Simulation summary

With r2SCAN, we obtain for Ca2ZnSi3 (Fmmm, #69) an imaginary part of the interband dielectric function at 3 eV of 17 and an imaginary part of the interband dielectric function at 5 eV of 8.4.
With r2SCAN, we obtain for V2FeNi9 (P4/mmm, #123) an imaginary part of the interband dielectric function at 3 eV of 19 and an imaginary part of the interband dielectric function at 5 eV of 6.3.
Calculations on CaLa2Zn2 (Cmcm, #63) with r2SCAN yield an imaginary part of the interband dielectric function at 0.5 eV of 92, an imaginary part of the interband dielectric function at 0.75 eV of 62, an imaginary part of the interband dielectric function at 1 eV of 42, an imaginary part of the interband dielectric function at 1.25 eV of 32, an imaginary part of the interband dielectric function at 1.5 eV of 27 and an imaginary part of the interband dielectric function at 2 eV of 18.
With r2SCAN, we obtain for Fe9ZnSi2 (I4/mmm, #139) an imaginary part of the interband dielectric function at 3 eV of 14 and an imaginary part of the interband dielectric function at 5 eV of 6.3.
With r2SCAN, we obtain for LaRh5SbP2 (P4/mmm) an imaginary part of the interband dielectric function at 3 eV of 13 and an imaginary part of the interband dielectric function at 5 eV of 7.3.
With r2SCAN, we obtain for V5MoGe2 (P-4m2) an imaginary part of the interband dielectric function at 3 eV of 23 and an imaginary part of the interband dielectric function at 5 eV of 8.4.
Calculations on Sr2Au4ZnSn3 (P-4m2, #115) with r2SCAN yield an imaginary part of the interband dielectric function at 3 eV of 8.8 and an imaginary part of the interband dielectric function at 5 eV of 5.6.
With r2SCAN, we obtain for Ho5Ge3C (P6_3/mcm, #193) an imaginary part of the interband dielectric function at 3 eV of 11 and an imaginary part of the interband dielectric function at 5 eV of 9.1.